{"compound": "orthorhombic Zr3AlS", "space_group": "Cmcm, no. 63", "method": "DFT-r2SCAN", "computed bandgap energy [eV]": 0.00}
{"compound": "monoclinic CuSI", "space_group": "C2/m, no. 12", "method": "DFT-HSE06", "computed bandgap energy [eV]": 0.00}
{"compound": "cubic Y4IrIn", "space_group": "F-43m, no. 216", "method": "DFT-r2SCAN", "computed bandgap energy [eV]": 0.00}
{"compound": "MnAl2I6Cl2", "space_group": "C2/m", "method": "DFT-HSE06", "computed bandgap energy [eV]": 3.90}
{"compound": "triclinic V4O5(AsO4)2", "space_group": "P1, no. 1", "method": "DFT-HSE06", "computed bandgap energy [eV]": 2.82}
{"compound": "orthorhombic FrCuNpSe3", "space_group": "Cmcm, no. 63", "method": "DFT-HSE06", "computed bandgap energy [eV]": 1.83}
{"compound": "orthorhombic V4GaC2", "space_group": "Cmcm, no. 63", "method": "DFT-r2SCAN", "computed bandgap energy [eV]": 0.00}
{"compound": "cubic Rb2KInH6", "space_group": "Fm-3m, no. 225", "method": "DFT-HSE06", "computed bandgap energy [eV]": 2.93}
{"compound": "monoclinic BiCrO3", "space_group": "P2_1/c, no. 14", "method": "DFT-HSE06", "computed bandgap energy [eV]": 2.86, "experiment": "BiCrO3 (C2/c): band gap = 2.7 eV (approximate value)"}
{"compound": "TlPmMgBr6", "space_group": "P-31c", "method": "DFT-HSE06", "remark": "4f levels left out", "computed bandgap energy [eV]": 4.29}
{"compound": "K3SbSe3", "space_group": "P213", "method": "DFT-HSE06", "computed bandgap energy [eV]": 3.10}
{"compound": "orthorhombic C5H8ClNO3", "space_group": "P2_12_12_1, no. 19", "method": "DFT-HSE06", "computed bandgap energy [eV]": 6.03}
{"compound": "triclinic C14H18N4O4S2", "space_group": "P-1, no. 2", "method": "DFT-HSE06", "computed bandgap energy [eV]": 3.21}
{"compound": "monoclinic ordered Rb0.5Na0.5LaBr4", "space_group": "P2/m, no. 10", "method": "r2SCAN+rVV10", "computed bandgap energy [eV]": 3.99}
{"compound": "cubic Rb2KMnH6", "space_group": "Fm-3m, no. 225", "method": "DFT-HSE06", "computed bandgap energy [eV]": 2.26}
{"compound": "tetragonal Ag2GaGeS4", "space_group": "I-4, no. 82", "method": "DFT-HSE06", "computed bandgap energy [eV]": 0.00}
{"compound": "monoclinic ordered Mn2In2Se2.5S2.5", "space_group": "Cm, no. 8", "method": "DFT-HSE06", "computed bandgap energy [eV]": 1.19}
{"compound": "triclinic CsMgFe2Cl8", "space_group": "P-1, no. 2", "method": "DFT-HSE06", "computed bandgap energy [eV]": 1.47}
{"compound": "monoclinic Ba3La2UAs6", "space_group": "C2/m, no. 12", "method": "DFT-HSE06", "computed bandgap energy [eV]": 1.03}
{"compound": "monoclinic Ca2Fe2CP2", "space_group": "C2/m, no. 12", "method": "DFT-HSE06", "computed bandgap energy [eV]": 0.00}
{"compound": "RbCu2TaTe4", "space_group": "Ama2", "method": "DFT-HSE06", "computed bandgap energy [eV]": 1.78}
{"compound": "monoclinic C11H17Cl3O4", "space_group": "P2_1, no. 4", "method": "r2SCAN+rVV10", "computed bandgap energy [eV]": 4.33}
{"compound": "tetragonal SrPdCuAs2", "space_group": "P4/nmm, no. 129", "method": "DFT-r2SCAN", "computed bandgap energy [eV]": 0.00}
{"compound": "Ca3Mn3N5", "space_group": "P-1", "method": "DFT-HSE06", "computed bandgap energy [eV]": 1.29}